Li₆Ho(BO₃)₃ (P2₁/c), Hᵢ by r2SCAN with HSE06 band edges (remark: 4f levels left out) -> E(-/+) - E_VBM 3.59 eV, E_CBM - E(-/+) 3.00 eV
C₃H₃InO₆ (indium(III) formate) (P6₃), V_{O}, 6c site at fractional coordinates (0.15, 0.54, 0.93), chemical potentials from the compound's predicted decomposition products by r2SCAN+rVV10 with HSE06 band edges (remark: further charges may be stable) -> defect formation energy ΔHD,q (q = +2, EF = EV) -2.51 eV, defect formation energy ΔHD,q (q = +1, EF = EV) 0.26 eV, defect formation energy ΔHD,q (q = 0, EF = EV) 2.28 eV
MnB (manganese monoboride) (Cmcm), (111) slab, outermost layer B, subsurface Mn by r²SCAN -> surface relaxation Δz of the outer B atoms (relative to the slab center, outward positive) -0.06 angstrom
Ge(SeO3)2 (P21/c), Ge vacancy, in the growth that favours it most by r2SCAN with HSE06 band edges -> defect formation energy ΔHD,q (q = +4, EF = EV) 3.91 eV, defect formation energy ΔHD,q (q = +3, EF = EV) 3.94 eV, defect formation energy ΔHD,q (q = +2, EF = EV) 4.11 eV, defect formation energy ΔHD,q (q = +1, EF = EV) 4.92 eV, defect formation energy ΔHD,q (q = 0, EF = EV) 6.32 eV, defect formation energy ΔHD,q (q = -1, EF = EV) 8.97 eV
FeSn(PO₄)₂ (P2₁/m), (101̄) slab, outermost layer 2 O, subsurface SnO by r2SCAN+U -> energy of the lowest unoccupied surface state below the CBM 0.82 eV, direction-averaged surface stress (tensile positive) 0.2 N/m
copper platinum sulfide CuPt₂S₄ (P2/m) by r²SCAN -> heat of formation -0.44 eV/atom
sodium erbium chloride NaErCl₄ (P2/c), (110) slab, outermost layer Cl, subsurface Cl by r2SCAN+rVV10 -> surface relaxation Δz of the outer Cl atoms (relative to the slab center, outward positive) -0.04 angstrom
Bi₂S₂.₆₈₈Se₀.₃₁₂ (Pnma), statistically disordered mixed crystal by HSE -> computed Eg 1.90 eV
RbCON₄H (P1̄), (011) slab, outermost layer N, subsurface N and N, from the bulk band edges by HSE -> CBM depth below vacuum 1.51 eV
intermetallic ZrNi₄In (F4̄3m), (111) slab, outermost layer 3 Ni, subsurface Zr by r²SCAN -> work function φ 4.82 eV
ordered CdTe₀.₅Se₀.₅ (I4̄2d), Li_{Cd}, in the growth limit that most favours this defect by r2SCAN+rVV10 with HSE06 band edges -> formation energy with the Fermi level at midgap 0.44 eV
Ag3FeV2O8 (C2/c), (001) surface, ending in half a plane of Ag over O, from the bulk band edges by r2SCAN+U -> valence band maximum below the vacuum level 5.80 eV